* MnCo₄Al₅ (110) surface in P4/mmm, tetragonal, film 4.0 angstroms in thickness: PBEsol mean nearest-neighbour distance 2.448 angstrom, film thickness t from the outermost nuclear positions 2.416 angstrom, shortest interatomic contact 2.416 angstrom